Calculated properties

We ran TM on the (010) surface of Cd4HgSeTe4 (Cm) (6.8 Å film) and found that its electron affinity is 3.84 eV. When a (11-20)-oriented surface of Al4 As1 Ga1 Sb4 (R3m) (4.3 Å slab) is calculated with r²SCAN, the electron affinity is 3.66 eV. We ran rev-vdW-DF2 on a sheet of Br6 In1 Rh1 (C2) (1L nanosheet) and found that its electron affinity is 4.86 eV. When a (11-20)-oriented surface of Br6 Cd1 Sb1 Tl1 (P312) (7.1 Å slab) is calculated with rev-vdW-DF2, the electron affinity is 3.88 eV. We ran HISS on a (010)-oriented surface of Cd2 O1 S1 (Cm) (5.8 Å slab) and found that its electron affinity is 3.88 eV. We ran LDA on a (100)-oriented surface of Pb1 S5 Sn4 (I4) (9.1 Å slab) and found that its electron affinity is 3.80 eV. When a (101)-oriented surface of scheelite-type LiBiF4 (4.8 Å slab) is calculated with GGA-PBEsol, the electron affinity is 2.15 eV. We ran HSE06 on the (100) surface of BiInO3 (Pna21) (6.0 Å film) and found that its electron affinity is 3.11 eV. We ran r²SCAN on a (001)-oriented surface of cubic ZnO2 (4.9 Å slab) and found that its electron affinity is 3.09 eV. We ran HSE06 on the (11-20) surface of HgZnSSe (R3m) (4.0 Å film) and found that its electron affinity is 3.63 eV. When a (11-20)-oriented surface of As2 B1 Ga1 (P3m1) (11.0 Å slab) is calculated with GGA-PBEsol, the electron affinity is 4.31 eV. We ran r²SCAN on a (100)-oriented surface of Br1 Cl5 Rb2 Ru1 (I4mm) (14.1 Å slab) and found that its electron affinity is 5.85 eV. We ran r²SCAN on a (010)-oriented surface of Cd1 Mg1 Se2 (Cm) (6.4 Å slab) and found that its electron affinity is 3.58 eV. When a (110)-oriented surface of Ba1 Ge1 Mg1 (P213) (15.3 Å slab) is calculated with mBEEF, the electron affinity is 2.19 eV. We ran r²SCAN+D4 on the (100) surface of Ag2S3 (Fdd2) (6.0 Å film) and found that its electron affinity is 4.62 eV. When Fe substituting for Mn in a sheet of Mn2NiO8 (1 in 6) is calculated with GGA-PBEsol (remark: doubtful), the electron affinity is 7.45 eV.